Calculated properties

[r2SCAN+D3(BJ)-ATM] Rb₂GeF₂Cl₄ in I4/mmm: formation energy = -2.11 eV/atom
[PET-OMat-S (machine-learned potential)] Nb2CN in P3m1: formation energy = -0.35 eV/atom
[PBEsol] AgSc₂AsSe₂ in I4̄m2: formation energy = -0.89 eV/atom
[r2SCAN] Hf₆CuAg₅ in Cmm2: formation energy = -0.10 eV/atom